Ti$_{2}$CB (space group P$\bar{3}$m1, no. 164); PBEsol; elastic constant C$_{33}$ 359.8 GPa; elastic constant C$_{44}$ 169.8 GPa; ν$_{VRH}$ 0.233; speed of sound (longitudinal, polycrystalline) 9.404 km/s; transverse wave speed c$_{T}$ in a polycrystalline solid 5.549 km/s; θ$_{D}$ from the mean sound velocity 834.2 K
SrO (space group P63/mmc); r2SCAN; elastic constant C$_{33}$ 237.9 GPa; elastic constant C$_{44}$ 38.59 GPa; ν$_{VRH}$ 0.270; speed of sound (longitudinal, polycrystalline) 5.551 km/s; transverse wave speed c$_{T}$ in a polycrystalline solid 3.117 km/s; θ$_{D}$ from the mean sound velocity 401.5 K [measured: SrO (Fm-3m): Poisson's ratio 0.21; SrO (phase not stated): longitudinal speed of sound 5.899 km/s (80 K, Hill average of single-crystal elastic constants); SrO (rock salt, Fm-3m): transverse speed of sound 3.43 km/s (polycrystal), Debye temperature 438.5 K (296 K, from elastic constants, Hill average of single-crystal elastic constants, ultrasonic pulse)]
Al$_{4}$CuIr (space group R$\bar{3}$m, no. 166); HSE06; elastic constant C$_{33}$ 193.3 GPa; elastic constant C$_{44}$ 35.78 GPa; ν$_{VRH}$ 0.325; speed of sound (longitudinal, polycrystalline) 5.270 km/s; transverse wave speed c$_{T}$ in a polycrystalline solid 2.686 km/s; θ$_{D}$ from the mean sound velocity 352.1 K
VAlGe (space group P4/nmm, no. 129); PBEsol; elastic constant C$_{33}$ 308.4 GPa; elastic constant C$_{44}$ 49.87 GPa; Drude plasma energy ħω_p averaged over directions 3.033 eV; unscreened plasma energy in the basal plane 3.408 eV; Drude ħω_p (c-axis component) 2.091 eV; orientationally averaged ρλ figure of merit 16.00 10⁻¹⁶ Ω m²
Ti$_{2}$W$_{5}$Ta (space group I4/mmm, no. 139); PBEsol; elastic constant C$_{33}$ 347.4 GPa; elastic constant C$_{44}$ 63.35 GPa; ν$_{VRH}$ 0.370; speed of sound (longitudinal, polycrystalline) 4.670 km/s; transverse wave speed c$_{T}$ in a polycrystalline solid 2.121 km/s; θ$_{D}$ from the mean sound velocity 283.9 K
V$_{3}$Te$_{2}$ (space group I4/mmm, no. 139); rVV10; elastic constant C$_{33}$ 68.88 GPa; elastic constant C$_{44}$ 9.75 GPa; ν$_{VRH}$ 0.306
SnMgP$_{2}$ (space group I$\bar{4}$2d, no. 122); r2SCAN; elastic constant C$_{33}$ 86.36 GPa; elastic constant C$_{44}$ 41.99 GPa; ν$_{VRH}$ 0.297; speed of sound (longitudinal, polycrystalline) 5.500 km/s; transverse wave speed c$_{T}$ in a polycrystalline solid 2.958 km/s; θ$_{D}$ from the mean sound velocity 336.5 K
Ca$_{2}$LiNTe (space group P4/mmm, no. 123); PBEsol; elastic constant C$_{33}$ 92.76 GPa; elastic constant C$_{44}$ 48.71 GPa; ν$_{VRH}$ 0.187; speed of sound (longitudinal, polycrystalline) 5.597 km/s; transverse wave speed c$_{T}$ in a polycrystalline solid 3.474 km/s; θ$_{D}$ from the mean sound velocity 421.9 K
AuMoV$_{2}$ (space group P4/nmm, no. 129); PBEsol; elastic constant C$_{33}$ 290.5 GPa; elastic constant C$_{44}$ 66.95 GPa; ν$_{VRH}$ 0.347; speed of sound (longitudinal, polycrystalline) 5.253 km/s; transverse wave speed c$_{T}$ in a polycrystalline solid 2.541 km/s; θ$_{D}$ from the mean sound velocity 348.2 K
AgCu2SbTe4 (space group I-42m); PBEsol; elastic constant C$_{33}$ 68.15 GPa; elastic constant C$_{44}$ 22.50 GPa; ν$_{VRH}$ 0.359; speed of sound (longitudinal, polycrystalline) 3.486 km/s; transverse wave speed c$_{T}$ in a polycrystalline solid 1.635 km/s; θ$_{D}$ from the mean sound velocity 179.0 K
LaHfNi (space group P4/nmm); PBEsol; elastic constant C$_{33}$ 134.9 GPa; elastic constant C$_{44}$ 17.60 GPa; Drude plasma energy ħω_p averaged over directions 4.621 eV; unscreened plasma energy in the basal plane 4.325 eV; Drude ħω_p (c-axis component) 5.162 eV; orientationally averaged ρλ figure of merit 11.17 10⁻¹⁶ Ω m²
Al$_{2}$Ga$_{3}$Lu (space group P$\bar{3}$m1, no. 164); PBEsol; elastic constant C$_{33}$ 145.9 GPa; elastic constant C$_{44}$ 50.70 GPa; Drude ħω_p (c-axis component) 3.667 eV; basal-plane ρλ 19.46 10⁻¹⁶ Ω m²; ν$_{VRH}$ 0.254; speed of sound (longitudinal, polycrystalline) 4.524 km/s
ordered In$_{0.5}$Al$_{0.5}$Zr$_{3}$ (space group P4/mmm, no. 123); PBEsol; elastic constant C$_{33}$ 151.8 GPa; elastic constant C$_{44}$ 77.27 GPa; ν$_{VRH}$ 0.275; speed of sound (longitudinal, polycrystalline) 5.128 km/s; transverse wave speed c$_{T}$ in a polycrystalline solid 2.856 km/s; θ$_{D}$ from the mean sound velocity 344.0 K
GaTi$_{2}$Hf (space group P4/mmm, no. 123); PBEsol; elastic constant C$_{33}$ 175.5 GPa; elastic constant C$_{44}$ 81.00 GPa; Drude plasma energy ħω_p averaged over directions 3.622 eV; unscreened plasma energy in the basal plane 3.550 eV; Drude ħω_p (c-axis component) 3.762 eV; orientationally averaged ρλ figure of merit 12.37 10⁻¹⁶ Ω m²
Ga$_{2}$PdLaSi (space group I4mm, no. 107); PBEsol; elastic constant C$_{33}$ 148.1 GPa; elastic constant C$_{44}$ 59.26 GPa; Drude plasma energy ħω_p averaged over directions 4.038 eV; unscreened plasma energy in the basal plane 4.034 eV; Drude ħω_p (c-axis component) 4.046 eV; orientationally averaged ρλ figure of merit 19.82 10⁻¹⁶ Ω m²
Zn$_{2}$ZrLaSb$_{2}$ (space group P$\bar{3}$m1, no. 164); PBEsol; elastic constant C$_{33}$ 66.37 GPa; elastic constant C$_{44}$ 51.37 GPa; Drude plasma energy ħω_p averaged over directions 3.732 eV; unscreened plasma energy in the basal plane 3.802 eV; Drude ħω_p (c-axis component) 3.587 eV; orientationally averaged ρλ figure of merit 16.39 10⁻¹⁶ Ω m²
Ga$_{2}$GeSe (space group I$\bar{4}$2d, no. 122); PBEsol; elastic constant C$_{33}$ 88.92 GPa; elastic constant C$_{44}$ 40.66 GPa; highest Γ-point phonon frequency of the simulation cell 289.4 cm⁻¹; ν$_{VRH}$ 0.264; speed of sound (longitudinal, polycrystalline) 4.423 km/s; transverse wave speed c$_{T}$ in a polycrystalline solid 2.506 km/s
Sn$_{4}$Te$_{5}$ (space group I4/m, no. 87); r2SCAN; elastic constant C$_{33}$ 77.44 GPa; elastic constant C$_{44}$ 9.35 GPa; ν$_{VRH}$ 0.325; speed of sound (longitudinal, polycrystalline) 2.945 km/s; transverse wave speed c$_{T}$ in a polycrystalline solid 1.501 km/s; θ$_{D}$ from the mean sound velocity 156.1 K
Rh$_{3}$Ru$_{3}$MoTa (space group P$\bar{6}$m2, no. 187); PBEsol; elastic constant C$_{33}$ 588.7 GPa; elastic constant C$_{44}$ 150.4 GPa; ν$_{VRH}$ 0.276; speed of sound (longitudinal, polycrystalline) 6.314 km/s; transverse wave speed c$_{T}$ in a polycrystalline solid 3.513 km/s; θ$_{D}$ from the mean sound velocity 483.2 K
TaAlC2 (space group P4/mmm); HSE06; elastic constant C$_{33}$ 517.9 GPa; elastic constant C$_{44}$ 192.7 GPa; ν$_{VRH}$ 0.218; speed of sound (longitudinal, polycrystalline) 7.657 km/s; transverse wave speed c$_{T}$ in a polycrystalline solid 4.596 km/s; θ$_{D}$ from the mean sound velocity 693.5 K
Cr3MnGa2 (space group P4mm); vdW-DF2; elastic constant C$_{33}$ 217.6 GPa; elastic constant C$_{44}$ 88.27 GPa; ν$_{VRH}$ 0.281; speed of sound (longitudinal, polycrystalline) 6.097 km/s; transverse wave speed c$_{T}$ in a polycrystalline solid 3.366 km/s; θ$_{D}$ from the mean sound velocity 473.9 K
CuSiAsSe (space group R3m, no. 160); PBEsol; elastic constant C$_{33}$ 149.4 GPa; elastic constant C$_{44}$ 33.76 GPa; ν$_{VRH}$ 0.321; speed of sound (longitudinal, polycrystalline) 4.928 km/s; transverse wave speed c$_{T}$ in a polycrystalline solid 2.528 km/s; θ$_{D}$ from the mean sound velocity 308.6 K
Y$_{3}$LaSr$_{3}$O$_{9}$ (space group R3, no. 146); PBEsol; elastic constant C$_{33}$ 205.5 GPa; elastic constant C$_{44}$ 14.60 GPa; ν$_{VRH}$ 0.374; speed of sound (longitudinal, polycrystalline) 5.493 km/s; transverse wave speed c$_{T}$ in a polycrystalline solid 2.464 km/s; θ$_{D}$ from the mean sound velocity 325.6 K
Au$_{2}$Ti (space group P4/nmm, no. 129); PBEsol; elastic constant C$_{33}$ 226.4 GPa; elastic constant C$_{44}$ 84.40 GPa; Drude plasma energy ħω_p averaged over directions 4.135 eV; unscreened plasma energy in the basal plane 4.697 eV; Drude ħω_p (c-axis component) 2.678 eV; orientationally averaged ρλ figure of merit 14.61 10⁻¹⁶ Ω m²
YZrBi (space group I4/mmm); PBEsol; elastic constant C$_{33}$ 154.1 GPa; elastic constant C$_{44}$ 39.65 GPa; ν$_{VRH}$ 0.292; speed of sound (longitudinal, polycrystalline) 3.955 km/s; transverse wave speed c$_{T}$ in a polycrystalline solid 2.144 km/s; θ$_{D}$ from the mean sound velocity 241.8 K
RhSrAs (space group P6$_{3}$/mmc, no. 194); PBEsol; elastic constant C$_{33}$ 88.39 GPa; elastic constant C$_{44}$ 28.53 GPa; Drude plasma energy ħω_p averaged over directions 4.907 eV; unscreened plasma energy in the basal plane 5.856 eV; Drude ħω_p (c-axis component) 1.910 eV; orientationally averaged ρλ figure of merit 11.18 10⁻¹⁶ Ω m²
CsLiS (space group P63/mmc); PBEsol; elastic constant C$_{33}$ 52.44 GPa; elastic constant C$_{44}$ 16.37 GPa; ν$_{VRH}$ 0.230; speed of sound (longitudinal, polycrystalline) 3.745 km/s; transverse wave speed c$_{T}$ in a polycrystalline solid 2.219 km/s; θ$_{D}$ from the mean sound velocity 244.6 K
WHf$_{4}$ (space group I4/m, no. 87); PBEsol; elastic constant C$_{33}$ 222.4 GPa; elastic constant C$_{44}$ 61.09 GPa; ν$_{VRH}$ 0.311; speed of sound (longitudinal, polycrystalline) 3.570 km/s; transverse wave speed c$_{T}$ in a polycrystalline solid 1.868 km/s; θ$_{D}$ from the mean sound velocity 228.5 K
TiZrSi (space group P4/nmm, no. 129); PBEsol; elastic constant C$_{33}$ 300.3 GPa; elastic constant C$_{44}$ 88.49 GPa; Drude plasma energy ħω_p averaged over directions 3.717 eV; unscreened plasma energy in the basal plane 4.088 eV; Drude ħω_p (c-axis component) 2.830 eV; orientationally averaged ρλ figure of merit 12.00 10⁻¹⁶ Ω m²
Zn$_{2}$Ag$_{2}$LaBa (space group P$\bar{3}$m1, no. 164); PBEsol; elastic constant C$_{33}$ 48.77 GPa; elastic constant C$_{44}$ 15.18 GPa; Drude plasma energy ħω_p averaged over directions 4.040 eV; unscreened plasma energy in the basal plane 4.633 eV; Drude ħω_p (c-axis component) 2.460 eV; orientationally averaged ρλ figure of merit 15.97 10⁻¹⁶ Ω m²
Ga$_{2}$ZnPd$_{4}$Sc (space group P4/mmm, no. 123); HSE06; elastic constant C$_{33}$ 168.1 GPa; elastic constant C$_{44}$ 61.98 GPa; ν$_{VRH}$ 0.381; speed of sound (longitudinal, polycrystalline) 4.566 km/s; transverse wave speed c$_{T}$ in a polycrystalline solid 2.004 km/s; θ$_{D}$ from the mean sound velocity 272.0 K
NiMgP (space group P4/nmm, no. 129); PBEsol; elastic constant C$_{33}$ 200.6 GPa; elastic constant C$_{44}$ 65.61 GPa; Drude plasma energy ħω_p averaged over directions 4.283 eV; unscreened plasma energy in the basal plane 4.454 eV; Drude ħω_p (c-axis component) 3.919 eV; orientationally averaged ρλ figure of merit 12.47 10⁻¹⁶ Ω m²